First-principles data

Within DFT (r2SCAN), a (112̄2)-oriented hexagonal Fe₃YSi₂ surface (space group P6/mmm, no. 191) is found to have a surface energy of 2.2 J/m². Within DFT (r2SCAN), a (011̄2)-oriented rhombohedral Al₃Zn₂CuO₈ surface (space group R3̄m, no. 166) is found to have a surface energy of 1.6 J/m². a (011)-oriented orthorhombic Ni₂Nb₃Si surface (space group Imma, no. 74) (without spin polarization) was studied in DFT (r2SCAN), where its surface energy equals 2.5 J/m². Within DFT (PBEsol), the (001) surface of Ac2RuRhGe2 (space group P-4m2) is found to have a surface energy of 0.5 J/m².